First-principles data

Q: What does transition-state theory on r²SCAN+rVV10 give for the reaction Ru(tmm)(CO)3 → Ru(tmm)(CO)2* + CO* (Ru(tmm)(CO)3 = tricarbonyl(trimethylenemethane)ruthenium) at a full inhibitor layer of (3-aminopropyl)triethoxysilane (bound by APTES → SiC9H22NO3* + ½ H2; 1.3 per nm²) on clean ruthenium (0001) surface (1.57 nm² supercell, gas pressure 10 Pa) (remark: not checked against measurements; from a constrained structure, not a true saddle; the inhibitors move aside, over an unknown barrier; the rate leaves out the wait in a deeper state, so may be far too fast; the top may be a constrained point on the way into the layer; with estimated vibrations)?
A: The log10 of the prefactor of the reaction from the adsorbed state in s⁻¹ at 250 °C is 12.1 and the base-10 logarithm of the unimolecular rate constant from the adsorbed state in s⁻¹ at 250 °C is 8.8.

Q: What does transition-state theory on r²SCAN+rVV10 give for the reaction [C4H10O3P]* + Ru(tmm)(CO)3 → [C4H10O3P]Ru(tmm)(CO)2* + CO (Ru(tmm)(CO)3 = tricarbonyl(trimethylenemethane)ruthenium) at a full inhibitor layer of butylphosphonic acid (bound by BuPO3H2 → PC4H10O3* + ½ H2; 4.8 per nm²), less one molecule per cell, on bare Pt(111) (1.67 nm² cell, gas at 10 Pa) (remark: not checked against measurements; from a constrained structure, not a true saddle; the reference layer relaxed to a lower form; with estimated vibrations)?
A: The log10 of the prefactor of the reaction from the adsorbed state in s⁻¹ at 250 °C is 11.8 and the base-10 logarithm of the unimolecular rate constant from the adsorbed state in s⁻¹ at 250 °C is -6.6.